DFT results

When C6H8CdClO3P (C2/c, #15) is calculated with r2SCAN+rVV10, the mh* (DOS) is 10 mₑ, the valence-band effective DOS at 300 K is 8e+20 cm^-3 and the energy separation between the two highest valence bands is 0.00 eV.
When Sr2Zn3AlSi4 (P-4m2, #115) is calculated with DFT-r2SCAN, the product of resistivity and electron mean free path along the least favourable axis is 202 ×10⁻¹⁶ Ω m².
We ran DFT-r2SCAN on Ba3Sr3Pd4 (Amm2) and found that its absorptive part of the interband relative permittivity at 3 eV is 8.0 and its absorptive part of the interband relative permittivity at 5 eV is 3.0.
We ran DFT-r2SCAN on HfTi2Bi (P4/mmm, #123) and found that its ΔEf is -0.1 eV/atom.
When ZrMn6Sn4Ge2 (P6/mmm) is calculated with DFT-r2SCAN, the theoretical Eg (with SOC) is 0.00 eV.
We ran DFT-r2SCAN on Li2TlBi (Fm-3m, #225) and found that its E_hull is 12 meV per atom, its crystal binding energy relative to isolated atoms is 2.30 eV/atom, its calculated density is 7.75 g/cm^3 and its formation energy per atom including spin-orbit coupling is -0.401 eV/atom.
We ran DFT-r2SCAN on CrNi6Ir (I4/mmm) and found that its ΔEf is 0.0 eV/atom.
We ran DFT-r2SCAN on Sr2PtZn3Al4 (P-4m2, #115) and found that its Sr 4d partial density of states at the Fermi level per eV per Sr atom is 0.58, its Pt 5d partial density of states at the Fermi level per eV per Pt atom is 0.32, its Zn 3d partial density of states at the Fermi level per eV per Zn atom is 0.014 and its Al 3p partial density of states at the Fermi level per eV per Al atom is 0.49.
When La2PtAuAl6 (P4mm) is calculated with DFT-r2SCAN, the absorptive part of the interband relative permittivity at 3 eV is 15 and the absorptive part of the interband relative permittivity at 5 eV is 8.6.
We ran r2SCAN+rVV10 on Ca2LaInTe4 (P2/m, #10) and found that its ΔEf is -1.5 eV/atom.
We ran DFT-r2SCAN on SrNi2Ge2 (I4/mmm, #139) and found that its Drude plasma energy ħΩ_p is 5.05 eV, its √⟨v_F²⟩ is 5.41 ×10⁵ m/s, its ρ0λ product is 10.9 ×10⁻¹⁶ Ω m², its plasma frequency along the direction where it is lowest is 4.56 eV, its highest plasma frequency ωp in any direction is 5.28 eV and its ρ × λ (best axis) is 9.46 ×10⁻¹⁶ Ω m².
When Sc4ZnGeC2 (P-6m2) is calculated with DFT-r2SCAN, the intensity reflection coefficient at 450 nm is 45 %, the intensity reflection coefficient at 550 nm is 52 %, the intensity reflection coefficient at 633 nm is 53 % and the intensity reflection coefficient at 650 nm is 53 %.